Calculations on hexagonal ScTi2Zn6 (P6/mmm) with r²SCAN yield a reflectivity (450 nm) of 49 %, a reflectivity (550 nm) of 52 %, a reflectivity (633 nm) of 51 % and a reflectivity (650 nm) of 51 %.
With r²SCAN, we obtain for Fe2Co3 (C2/m) a reflection dip wavelength λ_dip of 460 nm and a dip reflectance of 51 %.